DFT results

- orthorhombic Mg8Pt2Ag in Imm2: r2SCAN average volume per atom 19.0 Å³/atom